{"formula": "interstitial H near the interface of amorphous ZrO2 on amorphous Al2O3", "case": "3.3 Å into the amorphous ZrO2 from interface 1, bonded to 1 O at charge +1, bonded to 2 Zr at charge -1", "xc": "r2SCAN meta-GGA", "remark": "one site in one model; the same calculation in HSE06 missed its lab check", "Hubbard U of the defect level, U_eff, with q = 0 as the middle charge state [eV]": -3.55}
{"formula": "isolated Al⁰–In⁰ atom pair", "case": "lowest electronic state found, spin-unrestricted", "xc": "scalar-relativistic r2SCAN", "N_α − N_β at R = 1.1 Å": 2, "N_α − N_β at R = 1.2 Å": 2, "N_α − N_β at R = 1.3 Å": 2, "N_α − N_β at R = 1.4 Å": 2, "N_α − N_β at R = 1.5 Å": 2, "N_α − N_β at R = 1.6 Å": 2}
{"formula": "bimolecular surface reaction of Al(CH3)3 and RuF5 adsorbates to Al(CH3)3F and RuF4 adsorbates on the (0001) face of ruthenium", "xc": "harmonic transition-state theory on rev-vdW-DF2", "remark": "this method missed its lab check on barriers; a bond is so stretched that an adsorbate may be little more than its pieces; a pose with a barely broken bond is lower; a lower path, on which other bonds change too, may exist; no saddle, as the path falls straight to the products; further bonds break past the saddle", "log10 of the site-normalized backward rate constant in s⁻¹ at unit coverages, 300 °C": -5.7}
{"formula": "the Ni adatom on Al/Ni-terminated D513 Ni2Al3(01-11)", "case": "ideal cut, lowest-energy termination", "xc": "r2SCAN + transition-state theory with r2SCAN vibrations", "remark": "this method missed its lab check on pure metals' adatoms; a lower form of the defect may exist; uses lower magnetic states in which it wasn't relaxed; this ideal face wouldn't be stable in equilibrium", "log10 of the [100]-direction defect diffusion coefficient in cm²/s at 300 °C": -12.5, "log10 [δ_sD_s (cm³/s)] along [100], 100 °C, stoichiometric compound": -43.5, "log10 [δ_sD_s (cm³/s)] along [100], 300 °C, stoichiometric compound": -31.8, "log10 [δ_sD_s (cm³/s)] along [100], 400 °C, stoichiometric compound": -28.5}